Simulation summary

According to r²SCAN, NaV5Se8 (Cm) has a calculated least direct gap of 0.22 eV. According to r²SCAN, Y<sub>4</sub>Rh<sub>2</sub>Pt (#166) has a volume of 22.8 Å³ per atom. At the r²SCAN level, Y<sub>2</sub>NiPd<sub>3</sub>Al<sub>4</sub> (#115) shows a states at the Fermi level of 0.67 per eV per atom. At the HSE06 level, BaInAsO (Pmc21) shows a calculated band gap of 1.08 eV. According to r²SCAN, La<sub>4</sub>Ni<sub>3</sub>Zn (#25) has a mean Bader charge (La) of 1.12 e, a mean Bader charge (Ni) of -1.18 e and a mean Bader charge (Zn) of -0.94 e. At the r²SCAN+rVV10 level, CsLi2SbS4 (I-42m) shows a hole mass (in the ab plane) of 1.7 m_e and a hole mass (along c) of 5.8 m_e. At the r²SCAN+rVV10 level, AlSbTe<sub>3</sub> (#11) shows a quadrupole coupling size (Sb) of 65.0 MHz and a highest NQR line (Sb) of 19.3 MHz. At the r²SCAN level, Sc<sub>5</sub>Co<sub>4</sub>In (#123) shows a mean interband ε2 from 800 to 2500 nm of 22.